Q: What does r2SCAN meta-GGA give for Ba₂₆LaO₂₇ (space group Fm3̄m)?
A: The K0 is 77 GPa.